DFT results

wurtzite AlN, Si replacing Al neighboring an Al-site vacancy (Si_Al–V_Al), spin magnetic moments of 1 and 0 μB in charge states -1 and -2, respectively, metastable in charge state -1
functional: DFT (r2SCAN)
remark: from an extrapolated curve; such barriers missed their lab check, and real ones can be far lower
classical barrier for hole capture at charge state -2 (configuration-coordinate diagram): 1.37 eV

theta-Al2O3, Hf replacing Al (Hf_Al), at the Al site with 6 O neighbors (average distance 1.93 Å), spin moment 1 μB in the 0 charge state and 0 μB in the -1 charge state
functional: HISS
remark: such barriers missed their lab check, and real ones can be far lower
classical electron trapping barrier from configuration-coordinate potential energy curves, defect charge 0 before capture: 0.08 eV
non-radiative electron-capture barrier by Marcus theory, starting from charge state 0: 0.07 eV